Simulation summary

Task: estimate the LAK ΔSCF on r2SCAN geometries result for an Al atom (bonded to 4 O at 1.74 to 1.79 Å; 2.9 Å into the amorphous Al2O3 from the electrode's outer plane) in a stack of amorphous Al2O3 film between (111)-oriented platinum electrodes (remark: atoms' shifts narrowly missed their lab check; one small model of the interface; the shift's zero is unsure by a few tenths of an eV; the frozen core made Al's shifts 12% off in test molecules).
Answer: core-level Al 2p binding-energy shift (relative to the mean line 3 to 5.5 Å from the metal in the amorphous Al2O3) -0.39 eV

Q: What does PBEsol ΔSCF on HSE06 geometries give for an Al atom (bonded to 4 O at 1.77 to 1.78 Å; 4.5 Å into the amorphous Al2O3 from the interface) in a stack of Al2O3/As-terminated In0.5Ga0.5As(001) (remark: atoms' shifts narrowly missed their lab check; one small model of the interface; the alloy is an ordered stand-in; the frozen core made Al's shifts 12% off in test molecules)?
A: The core-level Al 2p binding-energy shift (relative to the mean line inside the amorphous Al2O3) is 0.17 eV, the initial-state part of the Al 2p shift (relative to the mean line inside the amorphous Al2O3) is 0.19 eV and the final-state (screening) part of the Al 2p shift (relative to the mean line inside the amorphous Al2O3) is -0.02 eV.

Q: What does HSE06 ΔSCF give for an Al atom (bonded to 5 O at 1.77 to 1.96 Å; 1.8 Å into the amorphous Al2O3 from the interface) in a stack of amorphous InGaZn4O7 with an amorphous Al2O3 overlayer (remark: atoms' shifts narrowly missed their lab check; one small model of the interface; the frozen core made Al's shifts 12% off in test molecules)?
A: The core-level Al 2p binding-energy shift (relative to the mean line inside the amorphous Al2O3) is -0.01 eV.

Task: estimate the HSE06 ΔSCF on r2SCAN geometries result for a carbon atom occupying an aluminum lattice site (CAl) in wurtzite AlN (charge -1, atom: Al with 4 N at 1.88 to 1.96 Å and 1 C at 2.21 Å, 2.2 Å from the defect) (remark: such values missed their lab check, which had only other elements).
Answer: core-level Al 2p binding-energy shift (relative to the perfect crystal) -0.66 eV

Task: estimate the PBEsol ΔSCF on r2SCAN geometries result for an interstitial rhodium atom (Rh_i) in alpha-Al2O3 (space group #167) (charge -1, atom: Al with 5 O at 1.77 to 2.13 Å and 1 Rh at 2.20 Å, 2.1 Å from the defect) (remark: such values missed their lab check, which had only other elements).
Answer: core-level Al 2p binding-energy shift (relative to the perfect crystal) -1.23 eV

Task: estimate the r2SCAN ΔSCF result for Al on Zr's site next to C on O's site in HfZrO4 (space group Pc) (polar orthorhombic phase, Hf and Zr in alternate (001) planes, charge +3, on the O site with 2 Zr at 2.04 to 2.16 Å and 1 Hf at 2.13 Å, atom: Al with 5 O at 1.80 to 2.33 Å, 1 C at 1.96 Å, 1 Hf at 2.89 Å and 1 Zr at 2.89 Å, part of the defect) (remark: such values missed their lab check, which had only other elements).
Answer: core-level Al 2p binding-energy shift (relative to Al on Hf's site at charge -1) -0.35 eV, initial-state part of the Al 2p shift (relative to Al on Hf's site at charge -1) -0.30 eV and final-state (screening) part of the Al 2p shift (relative to Al on Hf's site at charge -1) -0.05 eV

Q: What does r2SCAN ΔSCF on HSE06 geometries give for an Al atom (bonded to 5 O at 1.82 to 1.93 Å; 2.3 Å from the defect's centre; 4.2 Å into the amorphous Al2O3 from the interface at the N face (000-1) of GaN) at interstitial H (charge +1; 3.5 Å into the amorphous Al2O3 from the interface at the N face (000-1) of GaN) in a stack of Al2O3 on (0001)-oriented GaN (remark: atoms' shifts narrowly missed their lab check; one small model of the interface; the glass has partly ordered; includes a wider rearrangement of the stack; the frozen core made Al's shifts 12% off in test molecules)?
A: The core-level Al 2p binding-energy shift (relative to the mean line inside the amorphous Al2O3 without the defect) is 0.77 eV.

Q: What does PBEsol ΔSCF on HSE06 geometries give for an Al atom (bonded to 4 N at 1.89 to 1.91 Å; 6.0 Å into the Al0.5Ga0.5N from the interface at the N face (000-1) of GaN) in a stack of pseudomorphic Al0.5Ga0.5N on GaN(0001) (remark: atoms' shifts narrowly missed their lab check; one small model of the interface; the alloy is an ordered stand-in; the frozen core made Al's shifts 12% off in test molecules)?
A: The core-level Al 2p binding-energy shift (relative to the mean line inside the Al0.5Ga0.5N) is -0.01 eV, the initial-state part of the Al 2p shift (relative to the mean line inside the Al0.5Ga0.5N) is -0.01 eV and the final-state (screening) part of the Al 2p shift (relative to the mean line inside the Al0.5Ga0.5N) is 0.00 eV.